Simulation summary

formula	system	theory	remark	result
hydroxylated monoclinic HfO2(-111), with 2.3 terminal OH and 2.3 bridging OH per nm²	reaction HfCl4 → HfCl3* + Cl*, 1.31 nm² cell	r2SCAN+rVV10	other bonds change too	r(Hf–O) for the bond formed, product structure 2.24 angstrom; r(Cl–Hf) for the bond formed, product structure 2.44 angstrom
amorphous Ta2O5 with 4.7 OH groups per square nanometer	reaction O-H* + O-Hf(NMe2)3* → (O)2Hf(NMe2)2* + HNMe2 (later ligand exchange; following O-H* + Hf(NMe2)4 → O-Hf(NMe2)3* + HNMe2; the grafted Hf is bonded to one O and one OH of the surface), 1.27 nm² slab cell	r2SCAN+rVV10	one patch of a glass that a learned potential made	d_Hf-O (new bond, final state) 1.99 angstrom
hydroxylated monoclinic ZrO2(001), with 7.5 bridging OH per nm²	reaction O-H* + Hf(NEtMe)4 → O-Hf(NEtMe)3* + HNEtMe (first ligand exchange), periodic cell with a 1.07 nm² cross section	r2SCAN+rVV10	-	d_Hf–O (newly formed bond, final state) 1.95 angstrom
amorphous Al2O3 surface bearing 7.2 OH groups per nm²	reaction O-H* + HfCpCl3 → O-Hf(C5H5)Cl2* + HCl (HfCpCl3 = trichloro(cyclopentadienyl)hafnium), lateral cell area: 1.11 nm²	r2SCAN+rVV10	one patch of a glass that a learned potential made; other bonds change too; the slab has a lower form	r(Hf–O) for the bond formed, product structure 1.86 angstrom